compound & system & functional & Bader charge of Hf (ground state) [e] & change in the Bader charge of Hf (from the perfect crystal) [e] \\
\hline
m-HfO$_{2}$ & point defect In$_{\mathrm{Hf}}$, charge -1, atom: Hf with 7 O at 1.99 to 2.27 Å, 3.9 Å from the defect & r²SCAN & 2.63 & -0.02 \\